With r2SCAN, we obtain for LaYS2 (space group P4/mmm) a colour parameter L* of 76, a CIELAB red-green coordinate a* of 12, a b* of 29 and a C* value in CIELAB color space of 31. Calculations on Sc2Ru3Ga3 (space group Pmmm) with r2SCAN yield a colour parameter L* of 76, a CIELAB red-green coordinate a* of 6, a b* of 1 and a C* value in CIELAB color space of 6. With r2SCAN, we obtain for Pd15P2 (space group R-3) a colour parameter L* of 82, a CIELAB red-green coordinate a* of 1, a b* of 5 and a C* value in CIELAB color space of 5. Calculations on KAg3Br6 (space group Cmmm) with r²SCAN+rVV10 yield a colour parameter L* of 44, a CIELAB red-green coordinate a* of 7, a b* of 18 and a C* value in CIELAB color space of 20. With r2SCAN, we obtain for Fe2Rh6B (space group Fm-3m) a colour parameter L* of 88, a CIELAB red-green coordinate a* of 0.00, a b* of 4 and a C* value in CIELAB color space of 4. With r2SCAN, we obtain for NiIr (space group R-3m) a colour parameter L* of 88, a CIELAB red-green coordinate a* of 1, a b* of 1 and a C* value in CIELAB color space of 1. With r2SCAN, we obtain for Zr2NiP2 (space group P63/mmc) a colour parameter L* of 79, a CIELAB red-green coordinate a* of -7, a b* of 10 and a C* value in CIELAB color space of 12. Calculations on La2RuGe3 (space group Fmmm) with r2SCAN yield a colour parameter L* of 74, a CIELAB red-green coordinate a* of -1, a b* of 3 and a C* value in CIELAB color space of 3. Calculations on V6FeCo (space group P4/mmm) with r2SCAN yield a colour parameter L* of 84, a CIELAB red-green coordinate a* of 1, a b* of 2 and a C* value in CIELAB color space of 2. Calculations on MoCo2Zn (space group Fm-3m) with r2SCAN yield a colour parameter L* of 86, a CIELAB red-green coordinate a* of -1, a b* of 1 and a C* value in CIELAB color space of 2. With r²SCAN+U, we obtain for Ba2MnScO6 (space group Fm-3m) a colour parameter L* of 44, a CIELAB red-green coordinate a* of 2, a b* of -9 and a C* value in CIELAB color space of 9. Calculations on CaLa5Au6 (space group Immm) with r2SCAN yield a colour parameter L* of 84, a CIELAB red-green coordinate a* of -8, a b* of 20 and a C* value in CIELAB color space of 21.